Computed values

cubic AgPb₂IO₆(111) surface (space group Pa-3) / r2SCAN+U (remark: perhaps lowered by a distortion) / surface energy 0.50 J m-2
Cu3Ga (space group Pm-3m) / r2SCAN, from the optical spectrum / intraband plasma energy ħω_p 8.95 eV
HfO2 (space group Pnma) / r²SCAN / calculated energy gap 5.28 eV [lab value: HfO2 (monoclinic, P21/c): band gap = 6.0 eV (approximate)]
tetragonal Ba₈MnGe (space group P4/nmm), wavelength: 555, thickness: 10 / r²SCAN / yellowness (b*) 12 / chroma 12 / solar absorptance of a flat surface 50 % / T_vis (daylight, 10 nm thick film) 49 % / width of the photon-energy interval showing hyperbolic behaviour 0.00 eV / reflectance difference between polarizations at 555 nm 4 points